DFT results

* W₄Ge₃ (C2/m): DFT (r2SCAN) average volume per atom 15 Å³/atom
* Th₄Mn₂Ni₈Be₃Si₃As₄N₄ (I4/mmm): DFT (r2SCAN) average volume per atom 14 Å³/atom
* MgMn2AlGe2 (P4/nmm): DFT (r2SCAN) average volume per atom 16 Å³/atom
* Hf4PtSi5 (Pmmm), no spin: DFT (r2SCAN) average volume per atom 16 Å³/atom